Computed values

| formula | case | functional | remark | ΔG° at 25 °C [kJ mol⁻¹] |
|---|---|---|---|---|
| aqueous conversion of [La(HO2)2(OH)(H2O)3] (roughly dodecahedral, singlet, ligand bound by 2 O and 2 OH, protonated at coordinated O ×2) to [La(HO2)2(OH)(H2O)4] (dodecahedral, singlet, ligand bound by 2 O and 1 OH, protonated at O and coordinated O) | balanced by liquid water; ligand, in any protonation state: peroxide | LC-ωPBE-D3(BJ)/SMD//B3LYP-D4 with no outer waters | not checked against measurements | 22.4 |
| aqueous conversion of [Cd(C2H7NO)(OH)(H2O)4]⁺ (octahedral, singlet, ligand bound by 1 amine N, protonated at alcohol O) to [Cd(C2H7NO)(OH)(H2O)2]⁺ (square pyramidal, singlet, ligand bound by 1 alcohol OH and 1 amine N, protonated at coordinated alcohol O) | balanced by liquid water; ligand, in any protonation state: ethanolamine | ωB97M-V/SMD//B3LYP-D4 with no outer waters | not checked against measurements | -12.9 |